| formula | symmetry | method | result |
|---|---|---|---|
| orthorhombic Mg2 Ru1 Y3 | Cmmm | r²SCAN | G 28.6 GPa; modulus of elasticity 73.3 GPa; Poisson ratio 0.28; theoretical density 4.63 g/cm^3; hydrostatic bulk modulus 54.0 GPa; A_U 0.92 |
| triclinic Ba1 Ga2 Ge1 S6 | P1 | r²SCAN | hole effective mass at 23° from the normal to the ac plane 0.90 m₀; m_h* at 21° from [1−11] 2.7 m₀; m_h* at 17° from [10−1] 3.8 m₀ |
| cubic Al3 Fe1 Sr1 | Pm-3m | r²SCAN | net magnetization 0.18 μB per atom |
| trigonal Pt1 Rh2 | P-3m1 | r²SCAN | mean atoms-in-molecules (AIM) charge on Rh 0.08 e; mean atoms-in-molecules (AIM) charge on Pt -0.16 e |
| monoclinic P1 S4 Sb1 | P21/m | r2SCAN+rVV10 | nearest-neighbour bond length d(P–S) 2.02 Å; nearest-neighbour bond length d(Sb–S) 2.46 Å |
| linarite (PbCu(SO4)(OH)2) | - | r2SCAN+U+rVV10 | electron occupation of the 6s subshell per lead atom 1.9; occupied Pb 6s band centre relative to the VBM -5.97 eV; electron occupation of the 6p subshell per lead atom 0.9; occupied Pb 6p band centre relative to the VBM -4.62 eV; electron occupation of the 3d subshell per copper atom 9.2; occupied Cu 3d band centre relative to the VBM -3.44 eV |
| monoclinic Ga10 O20 Pt1 Sr3 | C2/m | r²SCAN | average Bader volume of Sr 18.2 Å³; average Bader volume of Pt 12.4 Å³; average Bader volume of Ga 8.4 Å³; average Bader volume of O 14.5 Å³ |
| monoclinic Au1 Pd1 | C2/m | r²SCAN | intraband plasma frequency 5.50 eV; rms electron group velocity at E_F 5.97 ×10⁵ m/s; electrical resistivity times electron MFP 11.8 ×10⁻¹⁶ Ω m²; ω_p,min 5.04 eV; highest plasma frequency ω_p in any direction 5.78 eV; ρλ product along the best axis 9.74 ×10⁻¹⁶ Ω m² |
| orthorhombic Mo1 Te4 W1 | Cmm2 | r2SCAN+rVV10 | ΔE_f -0.19 eV atom⁻¹ |
| hexagonal Ba1 In2 La1 Pd4 | P-6m2 | r²SCAN | mean atoms-in-molecules (AIM) charge on Ba 1.25 e; mean atoms-in-molecules (AIM) charge on La 1.56 e; mean atoms-in-molecules (AIM) charge on Pd -0.83 e; mean atoms-in-molecules (AIM) charge on In 0.26 e |
| monoclinic Ba1 Ga1 O5 Sb1 | C2/c | r²SCAN | theoretical minimum direct energy gap 2.71 eV; theoretical band gap with SOC 2.68 eV |
| monoclinic Cs3 Np2 Rb1 Se6 | C2/m | r2SCAN+rVV10 | electron occupation of the 5p subshell per cesium atom 6.0; occupied Cs 5p band centre relative to the VBM -8.47 eV; electron occupation of the 4p subshell per rubidium atom 6.0; occupied Rb 4p band centre relative to the VBM -10.08 eV; electron occupation of the 6d subshell per neptunium atom 2.3; electron occupation of the 5f subshell per neptunium atom 3.9 |